We ran SevenNet-l3i5 (machine-learned potential) on RuFe2Al3 (P4/mmm) and found that its volume is 12.3 Å³ per atom.